Simulation summary

Al₂IrRu₃Ta₂ (110) [P4mm], 4.3 Å film | r2SCAN meta-GGA | average DOS within approximately ±0.2 eV of the Fermi level 0.683 states/eV per atom